DFT results

Si2H6* → 2 SiH3* on Br-precovered Mo(110) (3.6 Br/nm²), 1.12 nm² surface supercell; harmonic transition-state theory on rev-vdW-DF2 (remark: this method missed its lab check on clean surfaces' barriers; it may split as it lands; only an estimate, as no saddle converged; further bonds break past the saddle); log10(k_1/s⁻¹), forward step, T = 200 °C 12.8; log10(k_1/s⁻¹), forward step, T = 300 °C 12.6; log10(k_1/s⁻¹), forward step, T = 400 °C 12.5
BHCl* dissociation to BH* + Cl* at the (211) surface of rhodium; harmonic transition-state theory on RPBE//rev-vdW-DF2; log10(k_1/s⁻¹), forward step, T = 200 °C 10.3; log10(k_1/s⁻¹), forward step, T = 300 °C 10.7; log10(k_1/s⁻¹), forward step, T = 400 °C 11.0; log₁₀(k_−1/s⁻¹), reverse step, per site with θ = 1 for each reacting adsorbate, T = 300 °C 2.9
reaction Ru(C6H6)(chd)* → Ru(cyclo[CCHCHCHCHCH])(chd)* + H* on Ru(0001) precovered with 7.5 NH per nm², 1.59 nm² cell, chd: 1,3-cyclohexadiene; harmonic transition-state theory on optB88-vdW//rev-vdW-DF2 (remark: the same calculation in rev-vdW-DF2 missed its lab check on clean surfaces' barriers; may be too fast, as any rise to the separated fragments isn't counted); log10(k_1/s⁻¹), forward step, T = 200 °C 2.5; log10(k_1/s⁻¹), forward step, T = 300 °C 4.1; log10(k_1/s⁻¹), forward step, T = 400 °C 5.3; common logarithm of the reaction probability per surface collision from the gas phase at 300 °C, layer blocking not included -4.8
NHN* dissociation to NH* + N* at the (211) surface of iridium; harmonic transition-state theory on optB88-vdW//rev-vdW-DF2 (remark: the same calculation in rev-vdW-DF2 missed its lab check on barriers); log10(k_1/s⁻¹), forward step, T = 200 °C 5.5; log10(k_1/s⁻¹), forward step, T = 300 °C 6.7; log10(k_1/s⁻¹), forward step, T = 400 °C 7.5; log₁₀(k_−1/s⁻¹), reverse step, per site with θ = 1 for each reacting adsorbate, T = 300 °C -3.5